First-principles data

| Crystal | Symmetry | System | Theory | Result |
|---|---|---|---|---|
| B2 cobalt monosilicide | - | Co-site Nb, substituted fraction x = 1/16 | HSE | average DOS within approximately ±0.4 eV of the Fermi level 0.154 states/eV per atom; spin polarization ratio near the Fermi energy 30.86 %; total magnetic moment per cell 12.62 Bohr magnetons; largest local magnetic moment (spin contribution) 1.134 Bohr magnetons |
| BiZnZr6Sb | P-6 | - | optB88-vdW | average DOS within approximately ±0.4 eV of the Fermi level 0.791 states/eV per atom |
| Ca2MgCu4Si3 | C222 | Ti substituting for Ca, 1 in 6 | LDA | average DOS within approximately ±0.4 eV of the Fermi level 0.442 states/eV per atom |
| MgRb2Cl2Br2 (100) surface | I4/mmm | 12.5 Å thin film | HSE | calculated electronic band gap 4.89 eV |